DFT results

HSE06 gives orthorhombic V₂TaC₂ in Immm an atomic volume of 11.2 Å³ per atom.
PBEsol predicts that monoclinic Y₆As₂Sb₃Bi in C2/m has an atomic volume of 27.2 Å³ per atom.